[r2SCAN] HfPt2Cu (Pmmn): electrons per atom (filled shells, Hf 5d) = 3.0, band centre from the Fermi level (filled shells, Hf 5d) = -3.37 eV, electrons per atom (filled shells, Pt 5d) = 9.0, band centre from the Fermi level (filled shells, Pt 5d) = -3.70 eV, electrons per atom (filled shells, Cu 3d) = 9.7, band centre from the Fermi level (filled shells, Cu 3d) = -2.91 eV
[r2SCAN] Sr₆Au₅Sn (Immm): electrons per atom (filled shells, Au 5d) = 9.9, band centre from the Fermi level (filled shells, Au 5d) = -4.46 eV, electrons per atom (filled shells, Sn 5s) = 1.7, band centre from the Fermi level (filled shells, Sn 5s) = -6.87 eV, electrons per atom (filled shells, Sn 5p) = 4.1, band centre from the Fermi level (filled shells, Sn 5p) = -1.22 eV
[r2SCAN] BaTa₂F₁₁ (Ibam): electrons per atom (filled shells, Ba 5p) = 5.9, band centre from the Fermi level (filled shells, Ba 5p) = -13.93 eV, electrons per atom (filled shells, Ta 5d) = 2.2, band centre from the Fermi level (filled shells, Ta 5d) = -8.07 eV, electrons per atom (filled shells, F 2p) = 5.5, band centre from the Fermi level (filled shells, F 2p) = -7.58 eV
[r2SCAN] EuC₂ (I4/mmm): electrons per atom (filled shells, Eu 5d) = 1.3, band centre from the Fermi level (filled shells, Eu 5d) = -4.16 eV, electrons per atom (filled shells, Eu 4f) = 6.7, band centre from the Fermi level (filled shells, Eu 4f) = -0.32 eV, electrons per atom (filled shells, C 2p) = 3.0, band centre from the Fermi level (filled shells, C 2p) = -4.09 eV
[r2SCAN+rVV10] Fr₂Ag₂ZrSe₄ (C222): electrons per atom (filled shells, Ag 4d) = 9.8, band centre from the valence band top (filled shells, Ag 4d) = -3.40 eV, electrons per atom (filled shells, Zr 4d) = 2.9, electrons per atom (filled shells, Se 4p) = 4.8, band centre from the valence band top (filled shells, Se 4p) = -1.96 eV
[r2SCAN+U] FeTi₄(PO₄)₆ (C2): electrons per atom (filled shells, Fe 3d) = 6.1, band centre from the valence band top (filled shells, Fe 3d) = -3.31 eV, electrons per atom (filled shells, Ti 3d) = 1.9, band centre from the valence band top (filled shells, Ti 3d) = -4.82 eV, electrons per atom (filled shells, P 3p) = 1.0, band centre from the valence band top (filled shells, P 3p) = -6.09 eV
[r2SCAN] MgPa4O10 (I4/m): electrons per atom (filled shells, Pa 6d) = 1.5, band centre from the Fermi level (filled shells, Pa 6d) = -6.86 eV, electrons per atom (filled shells, Pa 5f) = 1.6, band centre from the Fermi level (filled shells, Pa 5f) = -4.01 eV, electrons per atom (filled shells, O 2p) = 4.7, band centre from the Fermi level (filled shells, O 2p) = -5.75 eV
[r2SCAN] Zr₂ZnGa₂ (C2/m): electrons per atom (filled shells, Ga 4p) = 2.7, band centre from the Fermi level (filled shells, Ga 4p) = -2.68 eV